First-principles data

With r²SCAN, we obtain for BiMnBaF (P4/nmm, #129) a Néel transition temperature of 179 K, a magnetic ordering temperature in the mean-field approximation of 704 K, a bandwidth of the spin-wave dispersion of 79 meV and a maximum magnon propagation speed of 23 km s⁻¹. Calculations on Al2IrCr2B2 (Cmmm, #65) with r²SCAN yield an absolute value of eQV_zz/h at the iridium nucleus of 36.2 MHz and a frequency of the uppermost Ir NQR line of 19.4 MHz. With r²SCAN, we obtain for Ga2RuSc8 (C2/m, #12) a Curie point of 159 K. Calculations on VSb2 (I4/mcm, #140) with r²SCAN (remark: The state that began with all its spins parallel has moments of quite other sizes, and lies 68 meV per spin above this order in r2SCAN, which is far less than in the model. So its spins don't follow the model, and none of these values can be relied on) yield a Néel transition temperature of 763 K, a magnetic ordering temperature in the mean-field approximation of 896 K, an asymptotic Curie temperature of -663 K, a bandwidth of the spin-wave dispersion of 298 meV and a maximum magnon propagation speed of 130 km s⁻¹. With r2SCAN+rVV10, we obtain for Ga(010) on a HfC(110) substrate a separation work of 3.32 J/m². Calculations on ZrAs2 (Pnma, #62) with r2SCAN with spin–orbit coupling (remark: The undoped crystal's own electrons and holes change the coefficient by 10 μV/K or more up to 10²⁰ per cm³ at 300 K, up to 10²¹ at 600 K and up to 10²¹ at 900 K, and the second set's often at heavier doping and lower temperature too. Those values, of which some even have their sign reversed, hang on the overlap, and on giving electrons and holes the same relaxation time. r2SCAN can close a real gap. HSE06 gives these bands no gap) yield a thermopower S (undoped, T = 900 K) of -11 uV/K. With r2SCAN with HSE06 band edges, we obtain for a Si substitutional on vanadium (Si_V) in Ag2VO6As (P-1, #2) (growth conditions giving the lowest defect formation energy) a defect formation energy of the +2 charge state for E_F at the valence band edge of 2.51 eV, a defect formation energy of the 0 charge state for E_F at the valence band edge of 2.65 eV and a defect formation energy of the -1 charge state for E_F at the valence band edge of 3.97 eV. Calculations on TiN on an In2AsP(001) substrate with r2SCAN with HSE06 band edges (remark: this method failed a lab check: a barrier's change between two contacts on one III–V crystal; this method failed a lab check: a barrier's change between two nitrides or other such compounds on Si or Ge) yield a Schottky barrier height for electrons of -0.09 eV. Calculations on a Hf monovacancy (V_Hf) in Ti2HfCaO7 (P-1, #2) (atomic position 2i: 0.25, 1.0, 0.48) with r2SCAN with HSE06 band edges yield a ZPL energy for hole capture by the -1 charge state of 2.37 eV. Calculations on the 197Au Mössbauer parameters of AuK4OCl (Cmcm, #63) with r2SCAN+rVV10 yield a quadrupole splitting ΔE_Q of Au of 0.07 mm/s, a V_zz at the Au nucleus of 0.59 ×10²¹ V/m² and an Au quadrupolar asymmetry parameter η_Q of 0.61. Calculations on Ni6GeTe2 (I4mm, #107) with r²SCAN yield a C66 of 42.0 GPa. Calculations on YZrRuIr (P4mm) with r²SCAN yield a V_zz at the Ir nucleus of -9.43 ×10²¹ V/m² and an Ir quadrupolar asymmetry parameter η_Q of 0.00.